Computed values

According to r2SCAN+rVV10, the reaction Si2H6(g) → SiH3* + SiH3* (dissociative adsorption) at the two atoms of one dimer (bare Ge and bare Ge) on H-precovered Si0.5Ge0.5(001)-(2×1), reaction site excepted, under −2.0% epitaxial strain to match Si (surface cell area 2.36 nm²) (remark: one random arrangement of the alloy) has a zero-point vibrational energy (ZPVE) correction to the barrier height, measured from the adsorbed state of 0.02 eV, a zero-point vibrational contribution to the energy of the activated complex, relative to the separated reactants of 0.04 eV, a zero-point energy correction to the adsorption energy before reaction of 0.02 eV and a ZPE correction to the reaction energy, separated reactants → product of 0.04 eV.
At the scalar-relativistic MP2 level, the Cl + Y system (two neutral atoms in free space) (lowest electronic state found, relative to the separated-atom limit) (remark: not checked against measurements) shows an interatomic potential at 0.7 Å of 448.4 eV, an interatomic potential at 0.8 Å of 293.4 eV, an interatomic potential at 0.9 Å of 193.5 eV, an interatomic potential at 1 Å of 127.2 eV, an interatomic potential at 1.2 Å of 56.18 eV and an interatomic potential at 1.3 Å of 37.22 eV.
According to PBEsol ΔSCF on r2SCAN+rVV10 geometries, a C atom (bonded to H, C and S, and to Al of the surface; one of 2 alike) of intact adsorbed thiophene on clean NiAl(110) surface (1.08 nm⁻² coverage) (remark: not checked against measurements) has a core-level C 1s binding-energy shift (relative to C bonded to H, C and S in gaseous thiophene, after adding the adsorbate-free surface's work function) of -1.97 eV.
According to r2SCAN+rVV10, the band of the Hf-O stretch of OH bonded to Hf (mixed with the bend of OH bonded to Hf; the 2nd highest in wavenumber of 3 such; one mode per cell) at the reacting site before the step Hf-O-H* + ZrCl4 → Hf-O-ZrCl3* + HCl (earlier: HfCl4 binds at O-H and loses Cl as HCl, then H2O replaces the grafted group's Cl with OH, releasing HCl (three times)) on hydroxylated (101) face of α-cristobalite SiO2 with 4.9 OH nm⁻² present as single silanols (1.6 nm² supercell) (remark: such values missed their lab check in r2SCAN+rVV10; less sure, as it couples to atoms that were held) has a harmonic vibrational wavenumber ν̃ of 617 1/cm.
At the RPBE//rev-vdW-DF2 level, a (110) slab of orthorhombic HfSi (hafnium monosilicide) in Pnma, #62 (outer planes as cut: Si/Si/Hf/Hf at depths of 0.0/0.3/0.7/1.2 Å, axes: 6.9 × 3.8 × 5.2 Å) (remark: not checked against measurements) shows a vacuum work function of 4.71 eV.
According to hybrid DFT (HSE06), lithium substituting for aluminum in α-aluminum(III) oxide in R-3c, #167 (net charge -2 e) has a distance between Li and its 3 nearest O neighbours of 1.91 angstrom, a k_stretch(Li–O) for the 3 nearest O atoms of 2.1 eV/Å², an interatomic distance r between Li and its 4th–6th closest O atoms of 2.17 angstrom and a k_stretch(Li–O) for the 4th–6th nearest O of -0.7 eV/Å².
At the rev-vdW-DF2 level, an adlayer of C6H6 on Si-terminated tetragonal MoSi2(112) (1.65 nm² cell) shows a φ (coverage 0.6 nm⁻²) of 4.35 eV, a mean Bader partial charge summed over each adsorbate, at 0.6 adsorbates per square nanometer of -1.00 e, a φ (coverage 1.2 nm⁻²) of 4.26 eV, a mean Bader partial charge summed over each adsorbate, at 1.2 adsorbates per square nanometer of -1.01 e, a φ (coverage 1.8 nm⁻²) of 4.27 eV and a mean Bader partial charge summed over each adsorbate, at 1.8 adsorbates per square nanometer of -1.01 e.
According to RPBE//rev-vdW-DF2, the reaction NiCp(NO)(g) + 2 SiH3CH3(g) → NiSi2(s) + CpH(g) + HCHO(g) + 3/2 H2(g) + CH3(g) + NH3(g) (remark: this method missed its lab check, putting depositions too far uphill) has a ΔEel for the reaction of 0.04 eV, a reaction free energy at 200 °C with each gas at 1 bar of -1.46 eV, a reaction free energy at 300 °C with each gas at 1 bar of -1.77 eV and a reaction free energy at 400 °C with each gas at 1 bar of -2.08 eV.
According to LAK on r2SCAN geometries, a Ga atom (bonded to 4 O at 1.84 to 1.93 Å) (the higher in coupling of 2 such) in amorphous InGaZnO4 (cooled at 3 K/ps) (defect-free, quenched sample 4) (remark: such values missed their lab check; a learned potential made the glass) has a ⁷¹Ga C_Q of 13.4 MHz.
According to detailed balance with unit sticking on r2SCAN+rVV10//rev-vdW-DF2, HI/Mo(111) (remark: the same calculation in rev-vdW-DF2 missed its lab check on binding energies) has a log10 k_des (s⁻¹) at 200 °C of 5.5, a log10 k_des (s⁻¹) at 300 °C of 7.1 and a log10 k_des (s⁻¹) at 400 °C of 8.2.
According to transition-state theory on optB88-vdW//r2SCAN+rVV10, the reaction C6H9* + H2 → hexyne + H* at a full inhibitor layer of 3-hexyne (bound by hexyne → C6H9* + ½ H2; 2.8 per nm²) on clean TiN(100) surface (10 Pa gas pressure, 1.78 nm² cell) (remark: r2SCAN+rVV10 missed its lab check on layers' densities and losses) has an Arrhenius Ea of the reaction from the adsorbed state at 250 °C of 0.59 eV, a log10 of the rate constant from the adsorbed state in s⁻¹ at 250 °C of 6.7, a log10(k_−1/s⁻¹) for the reverse step at 250 °C of 8.5, an Ea,des of the gaseous product at 250 °C (Arrhenius) of 0.74 eV, a decadic logarithm of the rate constant for release of the gaseous product from the surface in s⁻¹ at 250 °C of 10.3 and a log10 of the reactive sticking coefficient at 250 °C of -7.6.
According to DFT (r2SCAN), a Si dangling bond (backed by three Si, a model of the Pb1 centre) near the interface of Si4O5N2 on Si(001) (1.0 Å into the Si from interface 2, total charge 0, reaction: Si• + H2 → Si-H + H) (remark: one path at one site in one model; the released atom ends up bonded, not free; the same calculation in HSE06 missed its lab check) has an EIS relative to neutral DB + H2(g) of 0.37 eV, a TS energy referenced to the separated reactants, neutral dangling bond and gas-phase H2 of 1.30 eV, an energy change from the isolated neutral dangling bond and gaseous H2 to the final state of 0.80 eV and an E(separated products) − E(separated reactants) of 1.32 eV.
At the HSE06 on r2SCAN+rVV10 geometries level, a 2 QL α-In2Se3 film (AbBcA BaCcB from bottom to top, four-coordinate sides on the outside) (registry given bottom first, anions in caps, applied Ez = D/ε0 with z pointing up, frozen ions) (remark: not checked against measurements) shows an out-of-plane electronic polarisability per unit area over ε_0 (gradient of the potential step against field) of 16.77 angstrom.
According to r2SCAN+rVV10//rev-vdW-DF2, the reaction Rh(CH2CHCHCH2)(Cp)* + O* → Rh(Cp)* + CH2CHCHCH2O* on Rh(211) (remark: the same calculation in rev-vdW-DF2 missed its lab check; the path may rise further; a much lower path may exist; only an estimate, as no saddle converged; the slab's lower magnetic state isn't used) has an Ea relative to separately adsorbed reactants of 1.83 eV.
At the scalar-relativistic r2SCAN level, the W + Bi system (two neutral atoms in free space) (lowest unrestricted SCF solution located) shows a ⟨S**2⟩ at r = 1.6 Å of 3.79, a ⟨S**2⟩ at r = 1.8 Å of 3.79, a ⟨S**2⟩ at r = 2 Å of 3.85, a ⟨S**2⟩ at r = 2.2 Å of 4.02 and a ⟨S**2⟩ at r = 2.4 Å of 4.41.
According to RPBE, F at the coincidence interface of Mo(110) with Si-terminated 3C-SiC(111) (one solute atom per 0.84 nm², matched at 6:5 surface cells, rotated by 19.5°, SiC strained by 2.3% and 0.2%) (remark: the same calculation in r2SCAN missed its lab check; an idealized interface, with no sites tried inside the SiC; includes a transfer of charge that parted faces wouldn't have) has an effect of solute on work of separation, per solute atom, Rice-Wang (positive = cohesion-enhancing, negative = embrittling), SiC-side fracture surface carrying the solute of -4.22 eV.
At the r2SCAN+rVV10 on r2SCAN geometries level, cleavage through a sheet of Al on Cu sites in the (111) plane of cubic Cu (copper) in Fm-3m, #225 (1 Al per 4 primitive in-plane unit cells (planar density 4.52 × 10¹⁴ cm⁻²), electrically neutral cell, fracture plane between layers initially 2.06 Å apart) (remark: the same calculation in r2SCAN missed its lab check) shows a change in relaxed work of separation per Al atom (bulk-to-surface segregation energy, negative if embrittling) of -0.29 eV and a relative shift of the relaxed separation work from the pure-crystal value of -5.7 %.
At the r2SCAN+rVV10 level, HfCl4 adsorbed on bare GaP(110) (coverage 0.80 per nm², intact) (remark: this method missed its lab check) shows an Ead (negative values indicate attraction to the surface) of -1.47 eV.
According to DFT (r2SCAN), slip by [010] on (001) in tetragonal TiAl3 (titanium trialuminide) in I4/mmm, #139 (cut between adjacent atomic planes with a spacing of 2.14 Å) (remark: not checked against measurements) has an unstable stacking energy, atoms relaxed only perpendicular to the fault plane of 2028 mJ/m², a u_max/u_slip on the γ-line, with relaxation only perpendicular to the slip plane of 0.5 and an ideal shear strength (atoms relaxed only normal to the slip plane) of 17.08 GPa.
According to LAK on r2SCAN geometries, an O atom (bonded to 3 In and 1 Zn; 3.39 Å from the defect) at an O vacancy holding one H (charge -1; as H on metal; the missing O was bonded to 3 In and 1 Zn; nearest metals In at 1.9 Å, In at 2.2 Å, In at 2.2 Å, In at 2.4 Å and Zn at 2.9 Å) in amorphous In-Ga-Zn oxide (In:Ga:Zn = 4:2:3) (remark: such values missed their lab check; a learned potential made the glass; it may ionize in a larger cell; metals trap two of the electrons, and in HSE06 such forms are almost never as stable as charge +1) has a ¹⁷O quadrupolar coupling constant C_Q of 0.76 MHz.
According to HSE06 (relaxed in HSE06), Cl on O's site in amorphous In-Ga-Zn oxide (In:Ga:Zn = 2:1:2) (at an O site originally bonded to Ga at 1.80 Å, Zn at 1.96 Å, In at 2.10 Å) (remark: a learned potential made the glass; not checked against measurements; one site in one model) has an Ec − ε(-/+) of -1.91 eV.
At the PBE0-D3(BJ)//ωB97X-D3(BJ) level, the product complex of the gas-phase ligand exchange RhCl(CO)2 + Al(N(CH3)2)3 → Rh(N(CH3)2)(CO)2 + Al(N(CH3)2)2Cl (spin singlet) (remark: not checked against measurements) shows a relative enthalpy at 298 K (vs. separated reactants) of -288.7 kJ mol⁻¹.
According to RPBE//rev-vdW-DF2, W2N in R-3m (remark: not checked against measurements) has a ΔfH at T = 298 K, harmonic, referenced to W(s) + N2(g) at p(N2) = 1 bar of -0.033 eV per atom.
At the DFT (r2SCAN) level, interstitial O near the interface of amorphous Al2O3 on amorphous InGaZn4O7 (7.0 Å into the amorphous InGaZn4O7 from interface 2, bonded to 1 In + 3 Zn at charge +2, bonded to 1 Ga + 2 In + 1 Zn at charge -2) (remark: one site in one model; the glass itself may hold the carrier; the defect moves or rebonds away from this site; not converged with the cell's size; the same calculation in HSE06 missed its lab check) shows a thermodynamic transition level ε(0/-2) relative to the valence band maximum of amorphous InGaZn4O7 of 0.48 eV.
According to transition-state theory on r2SCAN+rVV10, the Cu monomer on a monolayer of Pt strained pseudomorphically to Ir(111) (remark: not checked against measurements; the added element's arrangement is assumed; only a scale, as the barrier is under 3 kT) has a hopping rate per path in the easiest direction at 400 °C of 1.2e+11 s⁻¹.
According to r2SCAN with HSE06 band edges, the molybdenum interstitial in anatase (titanium(IV) oxide) (under the most favourable growth conditions for the dopant, Δμ_Mo = 0 eV relative to the elemental phase) (remark: a lower state may be missing; not checked against measurements) has a charge-state +3 formation energy (EF at the VB maximum) of -7.73 eV and a charge-state +2 formation energy (EF at the VB maximum) of -4.73 eV.
At the transition-state theory with Eckart tunneling on ωB97M-V//ωB97X-D3(BJ) level, the exchange reaction AlCl3(g) + Si2H6(g) → AlHCl2(g) + SiH3SiH2Cl(g) (remark: not checked against measurements) shows a log₁₀[k∞(100 °C)/(cm³ molec⁻¹ s⁻¹)] of -23.3, a log₁₀[k∞(200 °C)/(cm³ molec⁻¹ s⁻¹)] of -21.3, a log₁₀[k∞(300 °C)/(cm³ molec⁻¹ s⁻¹)] of -20.1 and a log₁₀[k∞(400 °C)/(cm³ molec⁻¹ s⁻¹)] of -19.1.
At the hybrid DFT (HSE06) level, Mg on Si's site next to O on N's site in beta-Si3N4 in P63/m (in its lowest form at each charge) (remark: not checked against measurements) shows a charge-state -1 relaxation volume, Fermi level pinned to the valence band edge of 7.5 Å^3, a ΔV_rel (q = -1, EF = EC) of 5.3 Å^3, a rate of change of the formation energy with equibiaxial tensile strain in (001), charge -1, Fermi level at the top of the valence band of -134 meV/%, a strain sensitivity of the defect formation energy under [100] uniaxial tensile stress, signed minimum over orientations (q = -1, Fermi level at VBM) of -83 meV/% and a maximum strain derivative of the defect formation energy over orientations, uniaxial tension along [100], charge state -1, Fermi level at the VBM of 1 meV/%.
According to harmonic transition-state theory on RPBE//rev-vdW-DF2, the reaction Ru(C2H5)Cp(CO)* → Ru(C2H5)(Cp)* + CO* on Ru(10-11) (remark: the barrier may be far too high, as the path may not begin at the reactant's lowest pose; the path may not begin at the reactant's pose) has a log10 of the reverse rate coefficient in s⁻¹ per surface site at 300 °C, for unit coverages of the reacting species of 7.6.
At the LAK on r2SCAN geometries level, an H atom (neighbours Zn at 1.64 Å (which has 3 O), Zn at 1.73 Å (3 O); nearest O at 2.76 and 2.88 Å) at an O vacancy holding one H (charge 0; as H on metal; the missing O was bonded to 1 In and 2 Zn; nearest metals Zn at 1.8 Å, Zn at 1.8 Å, In at 2.6 Å, Ga at 3.3 Å and Ga at 3.7 Å) in non-crystalline In–Ga–Zn oxide with [In]:[Ga]:[Zn] = 1:2:1 (remark: not checked against measurements; a learned potential made the glass; this form is never the stable one in HSE06) shows a ¹H isotropic hyperfine coupling constant of 40.7 MHz, a ¹H HFCC (smallest-magnitude principal component) of 36.4 MHz, a ¹H hyperfine interaction along the principal axis of second-strongest coupling of 37.0 MHz and a largest-magnitude principal value of the ¹H hyperfine tensor of 48.5 MHz.
At the DFT (r2SCAN) level, monoclinic (P21/c) HfO2 with Cd on 9.38% of the cation sites and compensating vacancies on 4.69% of the O sites (stress-free, one quasi-random Hf29Cd3O61 cell) (remark: not checked against measurements) shows a mean high-frequency relative permittivity of 4.48.
At the PBE0-D3(BJ)//ωB97X-D3(BJ) level, the reaction NbF4(NCO)(g) + e⁻ → NbF3(NCO)(g) + F⁻(g) (remark: not checked against measurements) shows a thermochemical reaction threshold ΔE(0 K) of 1.85 eV.